Calculated properties

Ag at the Sn position (next to 3 Br and 3 I) in Sn3Br2I4 [No. 164] (site fraction 1/12) was studied in HSE, where its calculated widest gap near the Fermi level equals 2.320 eV and its calculated gap between filled and empty levels equals 0.000 eV.